Simulation summary

According to SCAN+rVV10, Ba2FePbS6 [P4/mmm] has a net spin moment of 0.40 μ_B/atom.
At the r2SCAN+SOC level, RbCeS₂ [No. 166] shows a net spin moment of 0.25 μ_B/atom.
According to GAM, CoNi₃Cu₄ [No. 139] (at 15 GPa) has a net spin moment of 0.34 μ_B/atom.
At the DFT (r2SCAN) level, L12 Fe3Pt [Pm-3m] (-0.5% biaxial strain in the (111) plane) shows a net spin moment of 2.33 μ_B/atom. In the lab, unstrained Fe3Pt (Cu3Au type, Pm-3m) shows a saturation moment per atom of 2.24 μB (0 K, ordered state).